Computed values

crystal & symmetry & case & functional & remark & theoretical band-gap energy [eV] & measured \\
\hline
CdZnSnO$_4$ & Imma & uniaxial strain ε = -4.5% along [100] & DFT-PBEsol & - & 0.5 & - \\
AlLuO$_3$ & P3m1 & - & GW (G₀W₀@PBE) & doubtful: the result may have an error that comes from the set-up or the analysis & 2.2 & - \\
Al$_2$CS & R3m & uniaxial strain ε = +1% along [1$\bar{1}$00] & DFT-PBE & - & 0.9 & - \\
Cs$_2$AgAlCl$_6$ & Fm$\bar{3}$m & - & optB88-vdW & - & 2.3 & - \\
AlBP$_2$ & R3m & - & HSEsol & - & 1.1 & - \\
MnFe$_2$Pt$_4$Ni$_5$ & Pmmm & - & DFT (LDA) & - & 0.0 & - \\
GaIn2BN4 & Cm & - & DFT-PBE & - & 0.4 & - \\
Ge$_5$S$_2$Se$_3$ & Immm & 0.5 GPa & rev-vdW-DF2 & - & 0.0 & - \\
SnSi3 & C2 & - & PBE+SOC & - & 0.0 & - \\
ThPd & Pnma & +1% equibiaxial strain in (001) & DFT-PBEsol & - & 0.0 & - \\
Pb$_6$SiO$_8$ & P6$_3$mc & at the lattice parameters of Sn$_6$SiO$_8$ & hybrid DFT (HSE06) & - & 2.9 & - \\
Al$_2$SSe$_2$ & P3m1 & 3 GPa & hybrid DFT (HSE06) & - & 1.0 & - \\
ScPdSb & F$\bar{4}$3m & at the lattice parameters of ScNiSb & hybrid DFT (HSE06) & - & 0.6 & - \\
InGaAl2P4 & Amm2 & - & DFT-PBEsol & - & 1.3 & - \\
ZnSeO4 & P2/c & - & DFT-PBE & - & 0.4 & - \\
Cd$_3$ZnF$_8$ & Cmmm & - & HSE06@PBE & - & 5.1 & - \\
BaMg$_2$Bi$_2$ & P$\bar{3}$m1 & - & PBE+D3(BJ) & - & 0.7 & - \\
HfCl$_4$ & P2/c & uniaxial strain ε = -1% along [001] & DFT (LDA) & - & 3.7 & - \\
HfTiO$_4$ & R$\bar{3}$m & at the lattice parameters of HfZrO$_4$ & DFT-PBEsol & - & 1.3 & HfTiO4 (orthorhombic, Pbcn): optical gap = 3.42 eV (film, annealed, indirect allowed transition, XPS Hf:Ti 0.38:0.62, optical absorption) \\
Cd4Zn2S3Se3 & P3m1 & - & HSE06@PBE & - & 1.6 & - \\
InCuH2O2 & P-4m2 & - & PBE+D3(BJ) & - & 0.0 & - \\
cubic TbH$_2$ & - & -2.25% equibiaxial strain in (111) & DFT-PBEsol & not the ground state & 0.0 & - \\
HfWSiGe & Pmmm & - & DFT-PBE & - & 0.0 & - \\
TiO$_2$ & Pca2$_1$ & at the lattice parameters of HfO$_2$ & hybrid DFT (HSE06) & - & 3.3 & unstrained TiO2 (anatase, I41/amd): band gap = 3.2 eV (bulk) \\